Zn2Ge2P2SbAs [P1, triclinic] by HSE06 -> calculated VBM–CBM gap 1.2 eV